Calculated properties

Calculations on CaZn6Ga2 in #123 with r²SCAN yield a mean atomic volume of 17 Å^3/atom. Calculations on Hf2NbC3 in Pnma with r²SCAN yield a mean atomic volume of 12 Å^3/atom.